Simulation summary

Q: What does r2SCAN on HSE06 geometries give for an As-vacancy complex (As$_\text{Ge}$–V$_\text{Ge}$) in α-Ge (at the measured lattice, charge 0, spin 1/2, about Cs symmetry, nucleus: Ge with 3 Ge at 2.47 to 2.55 Å, 3.52 Å from the atom with the most spin, mean of 2 alike) (remark: probably depends on the cell's size; sensitive to the k-mesh)?
A: The net unpaired spin inside the atomic Voronoi polyhedron is 0.042 electrons.

Task: estimate the PBEsol on rescaled r2SCAN geometries result for an unsupported 0.62-nm-thick nanosheet with (110) faces, made of CoSi (space group P2$_{1}$3) (12 atomic layers, Si-terminated on both faces and cut 0.58 Å above the next Co/Si layer, ordered N adlayer of 3.7 atoms/nm² on the top face, 300 K, current along [001]) (remark: not checked against measurements; functionals differ widely on its moments).
Answer: Sharvin conductance per unit width 2.59 G₀/nm, ballistic conductance normalised to cross-sectional area 0.324 ×10¹⁵ S/m², area-normalized ballistic conductance relative to bulk 4.28, relative conductivity σ/σ$_{bulk}$ (constant-τ approximation, same τ for both) 3.16, percentage of ballistic conductance carried by majority-spin electrons 53 % and ballistic conductance relative to the clean film along the same crystal direction 0.673

Q: What does DD-r2SCAN give for a S–H defect pair (S$_\text{O}$–H$_\text{i}$) in monoclinic HfO$_{2}$ (space group P2$_{1}$/c) (O site with 3 Hf ligands, mean bond length 2.08 Å, net spin moment 1 μB when the charge is 0 and 0 μB when it is -1) (remark: one charge is never the lowest (negative U); the host also self-traps holes; such values missed their lab check)?
A: The vertical photoluminescence energy for hole capture at charge -1 is 1.68 eV and the vertical photoionization energy for hole emission from charge state 0 is 5.21 eV.

Q: What does GGA-PBEsol give for Ni$_\text{i}$ migration in bromellite (BeO) (path: the lowest for long-range travel within one plane, charge 0) (remark: a rival form or path lies close; not checked against measurements)?
A: The lowest eigenvalue of the saddle-point elastic dipole tensor relative to the orientation-averaged ground state (positive for lattice expansion) is -6.3 eV, the middle eigenvalue of ΔP = P$_{saddle}$ − ⟨P$_{ground}$ state⟩, with ⟨ ⟩ the average over orientations (positive for lattice expansion) is -0.6 eV and the ΔP$_{max}$, largest principal elastic dipole of the transition state after subtracting the orientation-averaged ground-state dipole (positive for dilatation of the crystal) is 7.4 eV.

Q: What does r²SCAN give for an Ir interstitial defect (Ir$_\text{i}$) in Ta$_{5}$N$_{6}$ (space group P6$_{3}$/mcm)?
A: The net Bader charge of iridium is -0.18 e, the atomic magnetic moment of iridium is 0 μ_B, the defect relaxation volume is 16.6 Å³, the d$_{min}$(Ir-N) is 1.98 Å and the d$_{min}$(Ir-Ta) is 2.57 Å.

Q: What does RPBE//rev-vdW-DF2 give for the dissociation of adsorbed CoCl$_{2}$ into adsorbed CoCl and adsorbed Cl on the Si-terminated (111) surface of CoSi$_{2}$ precovered with 9.0 Cl per nm² (supercell area of 1.12 nm²) (remark: the surface itself rearranges; the layer rearranges into a higher form than its reference, and a lower one may exist; the saddle has no imaginary mode on a rigid slab; may include a further rebuilding of the surface; the saddle is mainly another motion than the bond's breaking)?
A: The E$_{TS}$ − E(separately adsorbed products) is 0.74 eV.

Q: What does B3LYP-D4/C-PCM with no outer waters give for [Hf(C$_{2}$H$_{4}$NO$_{2}$)(OH)(H$_{2}$O)$_{4}$]2+ (solvent: water) (pentagonal bipyramidal, singlet, ligand bound by 1 O on N and 1 carbonyl O, protonated at amide N; ligand, in any protonation state: acetohydroxamate)?
A: The highest harmonic vibrational frequency is 3904 cm^-1.

Q: What does LAK on r2SCAN geometries give for a Ga atom (with a share of the trapped electrons; neighbours O at 1.92, 1.94, 2.00 and 2.04 Å; nearest metal Ga at 2.49 Å; 3.25 Å from the defect) at interstitial H (charge -1; as a hydroxyl; nearest metals Ga at 2.4 Å, In at 2.6 Å, Ga at 2.7 Å, Ga at 2.8 Å and Ga at 3.1 Å) in amorphous oxide of In and Ga in the atomic ratio 1:2 (remark: such values missed their lab check; a learned potential made the glass; metals trap two of the electrons, and in HSE06 such forms are almost never as stable as charge +1; includes a lasting rearrangement of the glass)?
A: The quadrupole interaction constant C_Q of the ⁷¹Ga nucleus is -14.7 MHz and the EFG tensor asymmetry is 0.21.

Task: estimate the ωB97M-V/SMD//B3LYP-D4 with 12 explicit outer waters result for aqueous [Ce(C6H5O7)(H2O)5]⁺ (dodecahedral, singlet, ligand bound by 1 alcohol O and 2 carboxyl O, protonated at carboxyl O; ligand, in any protonation state: citrate).
Answer: total outer-water charge (IAO) 0.39 e

Task: estimate the rev-vdW-DF2 result for MoO$_{2}$I$_{2}$ on CO/Mo(321) at a precoverage of 7.2 CO/nm² (supercell area of 1.11 nm²) (remark: the layer rearranges into a higher form than its reference, and a lower one may exist; it may split as it lands).
Answer: shortest bond from adsorbate Mo to surface Mo 2.53 Å, shortest I–Mo bond length between adsorbate and surface 2.77 Å, shortest O–Mo bond length between adsorbate and surface 2.02 Å, longest Mo-I bond length in the adsorbate 3.13 Å and longest Mo-O bond length in the adsorbate 2.08 Å

Q: What does r2SCAN+rVV10 give for a gain peak (mostly the O-H stretch of hydrogen-bonded OH bonded to Si) in the infrared difference spectrum (after less before, reacting groups only, field normal to the surface, 20 cm-1 line width) of the step O-H* + Hf(OEt)4 → O-Hf(OEt)3* + EtOH on α-cristobalite SiO$_{2}$(101) slab bearing 4.9 single silanols (≡Si-OH) per square nanometer of surface (1.6 nm² surface cell) (remark: such values missed their lab check in r2SCAN+rVV10; the product may have lower forms)?
A: The ω$_{harm}$ is 3079 cm^-1.

Task: estimate the binary-encounter-Bethe (BEB) theory on G0W0 levels//ωB97X-D3(BJ) result for gaseous TiCl3(NHtBu) (name: (tert-butylamido)trichlorotitanium) (remark: not checked against measurements).
Answer: total electron-impact ionization cross section Q$_{ion}$(70 eV) 27.4 Å², total electron-impact ionization cross section Q$_{ion}$(100 eV) 26.5 Å², total electron-impact ionization cross section Q$_{ion}$(200 eV) 20.9 Å², total electron-impact ionization cross section Q$_{ion}$(500 eV) 12.2 Å² and total electron-impact ionization cross section Q$_{ion}$(1000 eV) 7.35 Å²

Q: What does r2SCAN on HSE06 geometries give for a Be–vacancy defect pair (Be$_\text{B}$–V$_\text{N}$) in h-BN (space group P6$_{3}$/mmc) (at the measured lattice, charge -1, spin 1/2, about C2v symmetry, nucleus: N with 3 B at 1.43 to 1.47 Å, 1.47 Å from the atom with the most spin, mean of 2 alike) (remark: in a test radical the isotropic part was over 25% off the all-electron value)?
A: The ¹⁴N isotropic hyperfine coupling constant is -2.13 MHz and the dipolar hyperfine coupling T of ¹⁴N (A∥ = A$_{iso}$ + 2T) is 0.11 MHz.

Task: estimate the PBEsol on HSE06 geometries result for substitutional Rh on the Hf site (Rh$_\text{Hf}$) in ordered Hf$_{0.5}$Zr$_{0.5}$O$_{2}$ (space group Pc) (polar orthorhombic phase, Hf and Zr in alternate (001) planes, charge +1, spin 1, about C1 symmetry, nucleus: O with 1 Rh at 1.95 Å, 1 Hf at 2.07 Å and 1 Zr at 2.22 Å, 1.95 Å from the atom with the most spin).
Answer: ¹⁷O Fermi contact term -4.00 MHz, A$_{dip}$(¹⁷O) (A∥ = A$_{iso}$ + 2A_dip) -6.71 MHz, nuclear quadrupole coupling constant of ¹⁷O -5.72 MHz and net unpaired spin inside the atomic Voronoi polyhedron 0.079 electrons

Q: What does binary-encounter-Bethe (BEB) theory on G0W0 levels//ωB97X-D3(BJ) give for gaseous TiH(NHMe)3 (name: hydridotris(methylamido)titanium) (remark: not checked against measurements)?
A: The maximum total electron-impact ionization cross section is 22.3 Å² and the electron energy E$_{max}$ at peak ionization cross section is 74 eV.

Task: estimate the rev-vdW-DF2 result for *CH$_{3}$CH$_{2}$CH$_{3}$ → *CH$_{3}$CH$_{2}$CH$_{2}$ + *H over Pt(111) (remark: not checked against measurements).
Answer: ΔE$_{r}$ (each adsorbed species calculated separately) -0.12 eV